DFT results

IrNi3 (space group P4/mmm), (110)-oriented surface, 9.2-Å-thick slab by DFT-HSE06 → theoretical energy band gap 0.00 eV
CuGaNiRh, film, in (110) orientation,, ca. 8 Å thick, outermost copper exchanged for manganese by DFT-r2SCAN → theoretical energy band gap 0.00 eV
Br4Cl2LiNaPb2 (space group P1) by DFT-HSE06 → theoretical energy band gap 4.04 eV
AuSbSn4 (space group C2/c), (001)-oriented surface, 8.8-Å-thick slab by HISS → theoretical energy band gap 0.00 eV
Ti3Cu2O (space group P4132) by DFT-PBEsol → theoretical energy band gap 0.00 eV
AuCuPdSn4 (space group P2/m) by DFT-HSE06 → theoretical energy band gap 0.00 eV
NbRh2Zn (space group I4/mmm) by DFT-HSE06 → theoretical energy band gap 0.00 eV
caesium tribromide (space group R-3m) by DFT (LDA) → theoretical energy band gap 2.02 eV
Heusler MgPd2Sb, (110)-oriented surface, 9.1-Å-thick slab by DFT-HSE06 → theoretical energy band gap 0.00 eV
CdHg3Te4 (space group R3m), (11-20)-oriented surface, 4.6-Å-thick slab by HISS → theoretical energy band gap 2.34 eV
Ag2HPS4 (space group P1) by DFT-PBEsol → theoretical energy band gap 1.73 eV
Ir3S8 (space group R-3) by DFT-HSE06 → theoretical energy band gap 0.00 eV
Ir2MnTe6, film, in (010) orientation,, thickness ≈ 8 Å, indices referred to the ordered cell by BEEF-vdW → theoretical energy band gap 0.00 eV
Ba4Mg3 (space group I4/mmm), (101)-oriented surface, 4.2-Å-thick slab by DFT (LDA) → theoretical energy band gap 0.00 eV
Sc4RhGa3 (space group P4/mmm), (110) surface, 9.3 Å film by HSEsol → theoretical energy band gap 0.00 eV
Au2InZn2 (space group P4/mbm), (100)-oriented surface, 3.9-Å-thick slab by HISS+SOC → theoretical energy band gap 0.00 eV
Cd4MgS3SeTe (space group Cm) by DFT-r2SCAN → theoretical energy band gap 1.36 eV
Mo4S10W (space group Cm), ultrathin sheet, 2 ML by HSE12 → theoretical energy band gap 1.86 eV; vs experiment: Mo0.8W0.2S2 (alloy): optical gap = 1.82 eV (A exciton emission peak, exfoliated monolayer, photoluminescence)
Pd4Ag3Ga (space group I4/mmm), (100) surface, 4.2 Å film by DFT-PBEsol → theoretical energy band gap 0.00 eV
Ba2CaSr (space group P4mm), (110)-oriented surface, 16.9-Å-thick slab by DFT-HSE06 → theoretical energy band gap 0.00 eV
Cr2ScTe4 (space group C2/m) by DFT-HSE06 → theoretical energy band gap 0.00 eV
Ge5S2SeTe2 (space group Cm), (010)-oriented surface, 7.9-Å-thick slab by DFT-HSE06 → theoretical energy band gap 0.80 eV
Ca2LaN2 (space group C2/m) by rev-vdW-DF2 → theoretical energy band gap 0.00 eV
Cd2CuO8P2 (space group P-1), (001)-oriented surface, 13.0-Å-thick slab by HISS → theoretical energy band gap 5.00 eV